Simulation summary

FeNiIr (No. 44) | r2SCAN | ⟨q_Bader⟩(Fe) 0.64 e | ⟨q_Bader⟩(Ni) 0.06 e | ⟨q_Bader⟩(Ir) -0.70 e
LaCuSeS (No. 14) | r2SCAN | ⟨q_Bader⟩(La) 1.87 e | ⟨q_Bader⟩(Cu) 0.37 e | ⟨q_Bader⟩(Se) -1.02 e | ⟨q_Bader⟩(S) -1.22 e
La4Ru2Cu (No. 8) | r2SCAN | ⟨q_Bader⟩(La) 1.05 e | ⟨q_Bader⟩(Ru) -1.58 e | ⟨q_Bader⟩(Cu) -1.04 e
ZnAl2Se3S (No. 1) | r2SCAN | ⟨q_Bader⟩(Zn) 0.87 e | ⟨q_Bader⟩(Al) 2.26 e | ⟨q_Bader⟩(Se) -1.32 e | ⟨q_Bader⟩(S) -1.43 e
Ba6RhTe2I3 (C2/m) | r²SCAN+rVV10 | ⟨q_Bader⟩(Ba) 1.25 e | ⟨q_Bader⟩(Rh) -2.03 e | ⟨q_Bader⟩(Te) -1.44 e | ⟨q_Bader⟩(I) -0.87 e
RbTbZnTe3 (No. 63) | r²SCAN+rVV10 | ⟨q_Bader⟩(Rb) 0.80 e | ⟨q_Bader⟩(Tb) 1.78 e | ⟨q_Bader⟩(Zn) 0.52 e | ⟨q_Bader⟩(Te) -1.03 e
RbMnSn2I8 (No. 2) | r²SCAN+U+rVV10 | ⟨q_Bader⟩(Rb) 0.84 e | ⟨q_Bader⟩(Mn) 1.20 e | ⟨q_Bader⟩(Sn) 0.98 e | ⟨q_Bader⟩(I) -0.50 e
SrVO3 (No. 11) | r²SCAN+U | ⟨q_Bader⟩(Sr) 1.65 e | ⟨q_Bader⟩(V) 2.11 e | ⟨q_Bader⟩(O) -1.26 e
LiInHfCl6 (No. 163) | r²SCAN+rVV10 | ⟨q_Bader⟩(Li) 0.91 e | ⟨q_Bader⟩(In) 0.86 e | ⟨q_Bader⟩(Hf) 2.50 e | ⟨q_Bader⟩(Cl) -0.71 e
ScHfAg4 (No. 123) | r2SCAN | ⟨q_Bader⟩(Sc) 1.59 e | ⟨q_Bader⟩(Hf) 1.55 e | ⟨q_Bader⟩(Ag) -0.78 e
C19H16ClRh (No. 5) | r²SCAN+rVV10 | ⟨q_Bader⟩(Rh) 0.55 e | ⟨q_Bader⟩(C) -0.04 e | ⟨q_Bader⟩(H) 0.05 e | ⟨q_Bader⟩(Cl) -0.55 e
Rb6I5Cl (No. 12) | r²SCAN+rVV10 | ⟨q_Bader⟩(Rb) 0.83 e | ⟨q_Bader⟩(I) -0.82 e | ⟨q_Bader⟩(Cl) -0.87 e
full-Heusler Ru2NbGa | r2SCAN | ⟨q_Bader⟩(Ru) -0.84 e | ⟨q_Bader⟩(Nb) 1.36 e | ⟨q_Bader⟩(Ga) 0.32 e
Zr3TaRu4 (R-3m) | r2SCAN | ⟨q_Bader⟩(Zr) 1.56 e | ⟨q_Bader⟩(Ta) 1.10 e | ⟨q_Bader⟩(Ru) -1.44 e
Ti3CO (No. 15) | r2SCAN | ⟨q_Bader⟩(Ti) 1.23 e | ⟨q_Bader⟩(C) -2.20 e | ⟨q_Bader⟩(O) -1.48 e
CuAu5Ga4 (No. 12) | r2SCAN | ⟨q_Bader⟩(Cu) -0.22 e | ⟨q_Bader⟩(Au) -0.44 e | ⟨q_Bader⟩(Ga) 0.60 e
α-SrBr2 | r²SCAN+rVV10 | ⟨q_Bader⟩(Sr) 1.61 e | ⟨q_Bader⟩(Br) -0.80 e
ZrRh2Pt8 (C2/m) | r2SCAN | ⟨q_Bader⟩(Zr) 1.95 e | ⟨q_Bader⟩(Rh) 0.22 e | ⟨q_Bader⟩(Pt) -0.30 e
LaEu3Si4 (No. 25) | r2SCAN | ⟨q_Bader⟩(La) 1.25 e | ⟨q_Bader⟩(Eu) 1.16 e | ⟨q_Bader⟩(Si) -1.18 e
ordered Zr0.5Ti0.5Si (No. 11) | r2SCAN | ⟨q_Bader⟩(Zr) 1.34 e | ⟨q_Bader⟩(Ti) 1.25 e | ⟨q_Bader⟩(Si) -1.30 e
ZrPdGa (Pnma) | r2SCAN | ⟨q_Bader⟩(Zr) 1.63 e | ⟨q_Bader⟩(Pd) -1.51 e | ⟨q_Bader⟩(Ga) -0.12 e
CaNiCu (No. 8) | r2SCAN | ⟨q_Bader⟩(Ca) 1.33 e | ⟨q_Bader⟩(Ni) -0.73 e | ⟨q_Bader⟩(Cu) -0.60 e
Ba2PdAl3 (No. 194) | r2SCAN | ⟨q_Bader⟩(Ba) 1.04 e | ⟨q_Bader⟩(Pd) -1.98 e | ⟨q_Bader⟩(Al) -0.04 e
ErMnNi4 (No. 216) | r2SCAN | ⟨q_Bader⟩(Er) 1.48 e | ⟨q_Bader⟩(Mn) 0.55 e | ⟨q_Bader⟩(Ni) -0.51 e
PtPS (No. 60) | r²SCAN+rVV10 | ⟨q_Bader⟩(Pt) 0.02 e | ⟨q_Bader⟩(P) 0.49 e | ⟨q_Bader⟩(S) -0.51 e
C10H18CuN6S2 (No. 2) | r²SCAN+rVV10 | ⟨q_Bader⟩(Cu) 0.85 e | ⟨q_Bader⟩(C) 0.46 e | ⟨q_Bader⟩(N) -0.96 e | ⟨q_Bader⟩(H) 0.05 e | ⟨q_Bader⟩(S) -0.28 e
Zn2CrO4 (No. 74) | r²SCAN+U | ⟨q_Bader⟩(Zn) 1.37 e | ⟨q_Bader⟩(Cr) 2.04 e | ⟨q_Bader⟩(O) -1.20 e
HfVGa (No. 74) | r2SCAN | ⟨q_Bader⟩(Hf) 1.02 e | ⟨q_Bader⟩(V) 0.12 e | ⟨q_Bader⟩(Ga) -1.14 e
Ba3Gd2O5Br2 (I4/mmm) | r2SCAN | ⟨q_Bader⟩(Ba) 1.55 e | ⟨q_Bader⟩(Gd) 2.05 e | ⟨q_Bader⟩(O) -1.43 e | ⟨q_Bader⟩(Br) -0.79 e
CuFeCrO4 (P4122) | r²SCAN+U | ⟨q_Bader⟩(Cu) 1.24 e | ⟨q_Bader⟩(Fe) 1.82 e | ⟨q_Bader⟩(Cr) 1.88 e | ⟨q_Bader⟩(O) -1.24 e
Sc5As4P (I4/m) | r2SCAN | ⟨q_Bader⟩(Sc) 1.68 e | ⟨q_Bader⟩(As) -1.67 e | ⟨q_Bader⟩(P) -1.76 e
Ir3ZnAl2 (P4/mmm) | r2SCAN | ⟨q_Bader⟩(Ir) -1.73 e | ⟨q_Bader⟩(Zn) 0.61 e | ⟨q_Bader⟩(Al) 2.29 e